First-principles data

compound	symmetry	method	electron effective mass m* [m_0]
triclinic C$_{16}$H$_{14}$O$_7$	P$\bar{1}$	r²SCAN+rVV10	27.00